Calculated properties

We ran detailed balance with unit sticking on RPBE//rev-vdW-DF2 on MoH2Cp2 adsorbed on Mo(321) (remark: the same calculation in rev-vdW-DF2 missed its lab check on binding energies) and found that its log10 of the desorption rate constant in s⁻¹ (200 °C) is -7.2, its log10 of the desorption rate constant in s⁻¹ (300 °C) is -2.9 and its log10 of the desorption rate constant in s⁻¹ (400 °C) is 0.0.
When SiH3Cl adsorbed on the Si-terminated (112) surface of tetragonal MoSi2 is calculated with detailed balance with unit sticking on optB88-vdW//rev-vdW-DF2 (remark: the same calculation in rev-vdW-DF2 missed its lab check on binding energies), the log10 of the desorption rate constant in s⁻¹ (200 °C) is 11.3, the log10 of the desorption rate constant in s⁻¹ (300 °C) is 11.8 and the log10 of the desorption rate constant in s⁻¹ (400 °C) is 12.1.